First-principles data

| Crystal | System | Functional | Remark | IR intensity per cell from the dynamic dipole normal to the surface [km/mol] |
|---|---|---|---|---|
| amorphous SiO2 with 4.1 OH per nm² | band of the bend of OH bonded to Si (one mode per cell) at the reacting site after the step O-H* + O-Si(nPr)Cl2* → (O)2Si(nPr)Cl* + HCl (earlier: Si(nPr)Cl3 binds at O-H and loses Cl as HCl), 1.5 nm² cell | rev-vdW-DF2 | not checked against measurements; one small patch, and a learned potential made the glass; the product may have lower forms | 21 |